Relaxed structures from a DFT study of interstitial Ar in InAl7N8 (Cm)

They can include metastable forms and reference structures, such as a clean host or a free molecule. Learned potentials proposed many of the starting structures, and made any amorphous part.

A periodic cell (Al28ArIn4N32), relaxed in r2SCAN with forces of up to 0.30 eV/Å left:
65
Lattice="-5.0701 6.3149 5.4776 5.0701 6.3149 -5.4776 -5.1002 6.3149 -5.4806" pbc="T T T"
Al -0.099 11.061 -8.195
N -0.714 9.471 -7.42
N -0.599 12.643 -7.259
Al -2.608 9.471 -7.242
Al -2.511 12.666 -7.249
N 1.878 6.42 -5.471
In 0.019 9.472 -5.463
N 2.122 9.471 -5.459
N -2.944 6.25 -5.415
Al -0.006 6.4 -5.434
Al -5.115 9.471 -5.417
N -3.165 9.471 -5.404
Al -0.006 12.543 -5.434
In -5.085 12.733 -5.426
N -2.944 12.693 -5.415
In -5.085 18.839 -5.425
Ar -4.246 15.786 -4.758
Al -2.547 7.876 -4.517
Al 2.566 7.911 -4.514
N -5.73 7.966 -4.497
N -5.731 10.977 -4.497
Al -2.547 11.067 -4.517
Al -2.242 14.173 -4.488
N -0.679 7.816 -4.429
N -0.679 11.127 -4.428
N -6.116 14.182 -4.351
N -6.116 17.39 -4.351
Al -5.064 7.861 -2.77
Al -5.064 11.081 -2.77
N -3.163 4.724 -2.748
N -3.183 7.853 -2.729
Al -0.036 7.907 -2.671
N 1.916 7.91 -2.681
Al -0.036 11.035 -2.671
N -3.183 11.09 -2.729
Al -5.169 14.197 -2.717
N -3.163 14.219 -2.748
Al 0.005 4.774 -2.584
N 1.87 4.773 -2.544
N -5.594 9.471 -2.127
N -0.718 6.347 -1.896
Al -7.469 9.471 -1.856
Al -2.654 9.471 -1.944
N -0.718 12.596 -1.896
Al -2.514 3.156 -1.819
N -0.604 3.157 -1.783
Al -2.599 6.293 -1.806
N -0.739 9.471 -1.774
Al -7.581 12.591 -1.771
N -5.669 12.615 -1.782
Al -2.598 12.649 -1.806
In -5.114 9.471 -0.055
N -3.192 6.207 0.006
N -7.205 9.471 -0.011
N -2.984 9.471 0.018
Al -1.146 9.471 0.114
Al -2.505 4.716 0.963
Al -7.313 11.084 0.99
N -5.43 7.688 1.103
Al -2.861 7.736 1.07
Al -2.861 11.206 1.07
N -5.43 11.255 1.102
N -3.155 4.717 2.797
Al -5.065 7.854 2.894
N -3.2 7.855 2.934

A periodic cell (Al28ArIn4N32, charge -2), relaxed in r2SCAN with forces of up to 0.26 eV/Å left:
65
Lattice="-5.0701 6.3149 5.4776 5.0701 6.3149 -5.4776 -5.1002 6.3149 -5.4806" pbc="T T T"
Al -0.03 11.043 -8.309
N -0.499 9.413 -7.555
Al 2.372 9.478 -7.476
Al -2.377 9.497 -7.366
Al -2.512 12.576 -7.263
N -0.594 12.576 -7.279
Al -2.597 15.772 -7.286
Ar -4.212 8.461 -5.784
N -2.244 6.486 -5.551
N 2.106 9.481 -5.514
N -2.215 9.596 -5.452
In -0.051 9.575 -5.512
In -5.054 12.467 -5.499
N -2.945 12.591 -5.437
Al -5.139 15.785 -5.429
N -3.163 15.789 -5.447
In -5.145 18.69 -5.335
N -5.723 14.222 -4.574
Al -2.541 14.202 -4.557
Al -2.131 7.963 -4.491
N -5.878 10.845 -4.504
Al -2.299 11.117 -4.478
Al 2.073 7.706 -4.437
N -0.212 7.799 -4.375
N -0.407 11.301 -4.355
N -6.057 17.006 -4.371
N -3.218 4.772 -2.776
Al -5.179 7.824 -2.836
N -3.159 7.913 -2.83
Al -5.072 10.951 -2.829
N -3.152 10.997 -2.78
Al -5.048 14.147 -2.845
N -3.185 14.164 -2.784
Al -0.1 4.692 -2.708
N 1.832 4.71 -2.647
Al 0.022 7.869 -2.572
Al 0.035 11.124 -2.589
N 1.869 7.835 -2.521
N -0.749 6.288 -1.951
N -5.787 9.417 -2.026
N -5.57 12.561 -2.025
N -0.833 3.137 -1.903
Al -2.623 6.321 -1.88
Al -2.523 9.459 -1.864
Al -7.467 12.662 -1.885
N -0.776 12.656 -1.897
N -0.603 9.485 -1.798
Al -2.653 12.593 -1.814
N -3.049 9.401 -0.074
In -5.135 9.458 -0.054
Al -1.103 2.989 0.027
Al -5.045 6.368 0.02
N -3.137 6.351 -0.026
N -3.329 12.488 -0.039
Al -5.322 12.569 -0.033
Al -2.502 7.906 0.9
Al -2.724 10.971 0.938
Al -7.701 11.199 0.853
Al -2.669 4.811 0.989
N -5.747 7.783 0.986
N -5.759 11.071 1.038
N -1.117 1.466 1.099
Al -5.153 7.868 2.742
N -3.136 7.906 2.711
N -3.134 4.763 2.826

A periodic cell (Al56ArIn8N64, charge -2), relaxed in r2SCAN:
129
Lattice="-10.1702 -6.3149 -0.003 10.1702 -6.3149 0.003 0.0301 -6.3149 10.9582" pbc="T T T"
Al -0.1 -9.472 0.021
N 1.863 -9.473 0.026
Al -5.149 -6.304 0.031
N -3.174 -6.329 0.005
Al 5.021 -6.325 0.034
N 6.996 -6.301 0.008
In -4.952 -3.163 0.035
In -4.827 -9.472 0.13
N -2.734 -9.473 0.098
N 1.587 -3.158 0.135
Al -0.38 -3.157 0.289
Al 2.499 -11.052 0.945
Al -7.696 -7.925 0.946
Al 2.502 -7.896 0.943
Al 7.599 -7.912 0.924
Al -2.576 -4.713 0.919
Al 2.475 -4.705 0.949
Al -2.463 -11.082 0.957
N -0.6 -10.975 1.018
N -0.599 -7.968 1.017
Al -2.463 -7.862 0.956
N -5.791 -7.828 0.985
N 4.326 -7.741 1.035
N -5.849 -4.893 1.036
N 4.38 -4.802 0.988
N -0.689 -4.771 1.159
N -0.686 -1.542 1.16
N -3.184 -11.078 2.732
Al 5.061 -11.05 2.725
Al -5.107 -7.863 2.735
N -3.184 -7.867 2.732
Al 5.062 -7.896 2.724
Al 5.063 -4.767 2.738
N -3.195 -4.745 2.748
Al 0.015 -14.195 2.818
Al 0.001 -11.036 2.758
N 1.899 -11.027 2.786
N -8.243 -7.907 2.792
Al 0.001 -7.908 2.756
N 1.9 -7.919 2.784
N 6.976 -7.885 2.75
Al 0.014 -4.75 2.817
N 1.927 -4.723 2.795
N -0.725 -9.472 3.497
N -5.779 -6.308 3.526
N 4.392 -6.323 3.527
N -0.693 -3.158 3.533
Al -2.498 -12.637 3.61
Al 2.515 -12.616 3.648
Al -2.613 -9.472 3.612
Al 7.573 -9.473 3.629
Al -2.498 -6.308 3.61
Al 2.516 -6.33 3.647
N -0.568 -12.612 3.68
Al -7.551 -9.473 3.657
N -5.641 -9.472 3.651
Al 2.593 -9.473 3.667
N 4.507 -9.473 3.699
N -0.567 -6.333 3.68
N -2.978 -12.633 5.413
N -2.979 -6.312 5.414
Al 0.033 -12.629 5.472
N 1.98 -12.618 5.503
In 5.087 -12.598 5.493
In -10.091 -9.472 5.465
N -7.989 -9.472 5.488
Al -5.107 -9.472 5.51
N -3.168 -9.472 5.46
In 0.008 -9.472 5.452
N 2.126 -9.472 5.505
N 7.062 -9.472 5.495
Al 0.033 -6.315 5.471
N 1.98 -6.326 5.502
In 5.088 -6.346 5.492
Al 5.101 -9.472 5.551
Al -2.436 -14.167 6.35
N -0.567 -14.086 6.448
N -0.714 -11.191 6.37
Al -2.576 -11.063 6.368
Al 7.734 -11.092 6.353
Al -2.576 -7.881 6.368
N -0.714 -7.753 6.37
N -0.568 -4.858 6.447
Al 2.579 -14.208 6.456
Al -7.59 -11.051 6.452
Al 2.559 -11.041 6.471
N -5.709 -10.947 6.499
N -5.71 -7.997 6.499
Al 2.559 -7.903 6.47
N 4.448 -10.911 6.579
N 4.448 -8.032 6.579
N -2.944 -14.038 8.098
Al -0.107 -11.194 8.078
N 7.227 -11.222 8.101
Al -0.107 -7.751 8.078
Al -4.798 -14.172 8.213
Al -0.025 -14.206 8.233
N 1.903 -14.19 8.243
N -8.267 -11.07 8.239
N 1.75 -11.141 8.191
Al 5.372 -11.088 8.216
Al 10.145 -11.054 8.235
N -3.146 -11.002 8.2
N -3.146 -7.943 8.201
N 1.75 -7.804 8.19
Al -5.08 -11.006 8.271
Al -5.081 -7.939 8.271
N -0.452 -9.472 8.863
N -0.697 -12.635 9.015
N -5.848 -9.472 8.997
N 5.696 -9.472 9.037
N -0.697 -6.309 9.014
Al -2.6 -15.787 9.079
N -0.589 -15.787 9.116
Al 2.474 -15.787 9.15
N -5.633 -12.666 9.116
Al 7.617 -12.69 9.124
Al -7.581 -12.643 9.103
Al -2.553 -12.569 9.122
Al 2.589 -12.618 9.107
N 4.537 -12.594 9.119
Al -2.416 -9.472 9.068
Al 1.379 -9.472 9.178
Ar 3.459 -9.473 9.205
N -8.021 -12.656 10.938
In 0.057 -12.595 10.939
N 2.15 -12.605 10.941
N -2.204 -9.469 10.87
In 0.057 -6.348 10.939

A periodic cell (Al56ArIn8N64, charge -2), relaxed in r2SCAN:
129
Lattice="-10.1702 -6.3149 -0.003 10.1702 -6.3149 0.003 0.0301 -6.3149 10.9582" pbc="T T T"
N -2.968 -9.477 -0.002
Al -0.009 -9.483 0.047
In -10.144 -6.307 0.001
N -8.032 -6.335 0.023
N -3.152 -6.313 0.04
In 0.035 -6.326 0.013
N 2.144 -6.32 0.033
Al 5.088 -6.326 0.048
N 7.029 -6.312 0.033
N -2.942 -3.152 0.017
N 1.958 -3.156 0.044
In 5.096 -3.166 0.001
Al -0.004 -3.147 0.036
N 1.949 -9.488 0.055
Al -5.087 -6.337 0.056
In -5.042 -3.182 0.052
Al -2.499 -4.727 0.946
Al 2.556 -11.078 0.965
Al -2.545 -11.05 0.958
N -0.669 -10.942 1.016
N -0.666 -8.025 0.984
Al -7.58 -7.898 0.976
Al -2.538 -7.9 0.952
Al 2.577 -7.898 0.955
Al 7.648 -7.891 0.964
N -5.706 -7.796 1.049
N 4.45 -7.785 1.026
N -5.744 -4.882 1.028
N 4.463 -4.86 1.027
Al 2.593 -4.744 0.961
N -0.624 -4.62 0.974
N -0.642 -1.673 1.005
N 1.847 -11.081 2.747
Al -10.108 -7.889 2.722
Al -0.01 -7.907 2.707
N 1.879 -7.902 2.72
N -3.14 -4.711 2.723
Al 0.098 -4.724 2.689
N 1.99 -4.727 2.743
N -3.173 -11.072 2.773
Al -0.05 -11.057 2.756
Al 5.055 -11.087 2.773
N -8.218 -7.899 2.758
Al -5.073 -7.853 2.827
N -3.149 -7.86 2.765
Al 5.055 -7.907 2.783
N 6.997 -7.896 2.784
Al 5.074 -4.765 2.787
N -0.528 -3.16 3.39
N -0.699 -9.469 3.513
Al 2.441 -9.482 3.525
N -0.464 -6.306 3.505
N 4.382 -6.339 3.546
N 4.298 -9.463 3.582
Al 7.798 -9.435 3.628
N -5.801 -6.306 3.589
Al -2.383 -6.275 3.599
Al -2.503 -12.642 3.674
N -0.59 -12.644 3.665
Al 2.511 -12.639 3.681
Al -7.574 -9.477 3.665
N -5.647 -9.483 3.684
Al -2.61 -9.461 3.67
Al 2.47 -6.327 3.671
Ar 6 -10.569 5.1
N -2.247 -6.17 5.416
In -0.042 -15.709 5.457
N 1.874 -12.684 5.49
N -2.928 -12.618 5.513
Al -0.015 -12.605 5.515
Al 4.08 -9.576 5.543
N -8.089 -9.507 5.451
N -3.14 -9.477 5.511
N 2.153 -9.5 5.478
In -0.021 -9.443 5.48
N 7.896 -9.335 5.516
In 5.119 -6.41 5.505
Al -0.249 -6.294 5.493
N 1.901 -6.329 5.483
Al -5.129 -9.509 5.562
In -5.052 -6.61 5.662
Al -7.673 -11.067 6.425
Al -2.526 -11.022 6.443
Al -2.609 -7.753 6.377
Al 2.432 -14.29 6.479
Al -2.337 -14.135 6.482
Al 2.346 -11.208 6.539
N -0.629 -11.136 6.507
N -5.745 -11.033 6.496
Al 7.999 -10.978 6.486
N 4.323 -8.049 6.527
Al 2.425 -7.803 6.486
N -0.471 -13.968 6.609
N 4.13 -11.106 6.62
N -0.616 -7.829 6.553
N -0.326 -4.803 6.607
N -5.97 -8.263 6.661
N -3.152 -14.228 8.235
Al -5.086 -11.059 8.238
Al 5.079 -11.094 8.193
N 7.035 -11.019 8.192
Al 5.098 -7.965 8.223
Al -5.076 -7.939 8.242
Al 0.04 -14.171 8.326
N 1.919 -14.198 8.344
Al -10.042 -11.058 8.319
N -8.15 -11.081 8.315
Al -0.061 -11.072 8.286
N 1.823 -11.097 8.343
N -3.158 -11.033 8.253
N -3.149 -7.907 8.267
Al -0.012 -7.875 8.269
N 1.906 -7.881 8.3
N 4.399 -9.518 9.006
N -0.682 -6.295 9.024
Al -2.462 -15.793 9.123
N -0.735 -12.627 9.055
Al 7.595 -12.621 9.12
N -5.719 -9.51 9.074
Al -2.483 -9.454 9.136
Al 2.505 -9.495 9.146
N -0.538 -15.789 9.182
Al 2.575 -15.792 9.164
N -5.607 -12.681 9.16
N 4.542 -12.652 9.183
Al -7.518 -12.65 9.165
Al -2.607 -12.633 9.151
Al 2.627 -12.643 9.168
N -0.569 -9.464 9.171

A periodic cell (Al28ArIn4N32, charge -1, atomic moments summing to 0.6 μB), relaxed in r2SCAN with forces of up to 0.31 eV/Å left:
65
Lattice="-5.0701 6.3149 5.4776 5.0701 6.3149 -5.4776 -5.1002 6.3149 -5.4806" pbc="T T T"
In -0.038 12.587 -10.869
Al -0.015 11.057 -8.285
N -0.493 9.429 -7.589
Al 2.332 9.458 -7.484
Al -2.356 9.477 -7.364
Al -2.506 12.576 -7.279
N -0.592 12.591 -7.3
Al -2.603 15.759 -7.288
Ar -4.253 8.781 -5.808
N -2.875 6.355 -5.471
In -0.058 9.496 -5.503
N 2.082 9.451 -5.506
In -5.042 12.448 -5.5
N -2.898 12.578 -5.457
N -2.165 9.52 -5.446
N -3.17 15.773 -5.446
Al -2.538 14.179 -4.559
Al -2.249 7.865 -4.5
Al -2.302 11.079 -4.499
N -5.731 14.213 -4.549
N -5.814 17.163 -4.493
N -0.363 7.68 -4.424
Al 2.211 7.726 -4.439
N -6.122 7.862 -4.375
N -5.969 10.897 -4.44
N -0.405 11.27 -4.378
N -3.221 4.772 -2.796
Al -5.157 7.864 -2.789
N -3.18 7.911 -2.805
Al -5.113 10.978 -2.79
N -3.165 11.004 -2.775
Al -5.073 14.125 -2.82
N -3.202 14.129 -2.782
Al -0.077 4.705 -2.722
N 1.898 4.692 -2.7
Al -0.004 7.833 -2.629
N 1.857 7.829 -2.579
Al 0.021 11.092 -2.621
N -0.882 3.161 -1.955
N -0.756 6.277 -1.959
N -5.79 9.432 -1.985
Al -2.626 6.318 -1.867
Al -2.51 9.452 -1.868
N -5.65 12.581 -1.862
N -0.717 12.654 -1.904
N -0.594 9.459 -1.826
Al -7.56 12.637 -1.823
Al -2.602 12.588 -1.842
Al -1.137 3.086 0.021
Al -5.077 6.361 0.01
N -3.167 6.355 -0.026
In -5.062 9.448 -0.039
N -2.961 9.424 -0.041
Al -0.026 9.414 0.023
Al -5.098 12.532 -0.018
N -3.199 12.504 -0.025
Al -2.503 7.877 0.915
Al -2.564 10.977 0.932
Al -7.604 11.059 0.911
Al -2.747 4.826 1.016
N -5.741 7.791 0.987
N -5.736 11.114 0.99
Al -5.141 7.89 2.731
N -3.138 7.897 2.74
N -3.168 4.749 2.856
